DFT results

A 2D sheet of Hf2VS4Se2 (space group C2/m) (N = 2 layers) was studied in r²SCAN+rVV10, where its total magnetic moment per atom equals 0.1 Bohr magnetons per atom.
Ru2Ni3AlSi4 (space group Cmmm) was studied in r²SCAN, where its avg. distance from Si to its 14 NNs equals 2.643 Å.
The (010) surface plane of Mg8Au3Sn2 (space group Cmmm) (t_film = 20.5 Å) was studied in HSE, where its calculated band gap equals 0.0 eV.
terbium dodecaboride (space group Fm-3m) was studied in r²SCAN, where its cell volume per atom equals 8 Å³ per atom.
Within HSE, a neutral N vacancy in Ca9In3N2 (space group P-3m1) (28-atom cell) is found to have a D(E) averaged from about 0.4 eV below to about 0.4 eV above EF of 0.696 states/eV per atom.
Rh15Ir2Pt19 (space group P-1) (two solute atoms far from each other) was studied in r²SCAN-L (remark: doubtful: it includes the strain energy of another functional's geometry), where its binding energy Eb of the defect pair (negative for attraction) equals 0.001 eV.
MgAg2Cu (space group I4/mmm) was studied in TM (remark: doubtful: it includes the strain energy of another functional's geometry), where its E_form equals 0.0 eV per atom.
Within HSE, the point defect F_O (site 3 of 3) in CuInO3 (space group R3m) (1 out of 21) is found to have a D(E) averaged from about 0.4 eV below to about 0.4 eV above EF of 0.137 states/eV per atom.
Within HISS, the (11-20) surface of Pb2CdSnTe4 (space group R3m) (6.7 Å film) is found to have an electron affinity of 4.3 eV.
Within MS-PBEl, YWN3 (space group C2/m) is found to have a calculated band gap of 0.7 eV.
Within GGA-PBEsol, BiAsTe3 (space group P2_1/m) is found to have a harmonic mean of the directional hole effective masses of 0.480 m_e, a shear modulus (VRH average) of 13.37 GPa, a VRH-averaged elastic modulus E of 34.68 GPa, a ν_VRH of 0.297 and a vL (polycrystal) of 2.581 km s⁻¹.
Within GGA-PBEsol, the (11-20) surface plane of MgMoN2 (space group P6_3/mmc) (t_film = 5.8 Å) is found to have an E_vac − EF of 3.5 eV.
Within HSEsol, WS2O (space group P4/mmm) is found to have a calculated band gap of 0.0 eV.
Within MACE-MPA-0 (machine-learned potential), Ni2In2Bi (space group P3m1) is found to have a K0 of 71 GPa.
ordered W0.25Mo0.75S0.25Te1.75 (space group P1) was studied in r²SCAN+rVV10, where its cell parameter a equals 3.493 Å, its b-axis length equals 6.042 Å and its lattice parameter c equals 14.53 Å.
The (100) surface of BaZnBiSb (space group I4/mmm) (4.5 Å film) was studied in HISS, where its calculated direct gap Eg,dir equals 0.899 eV.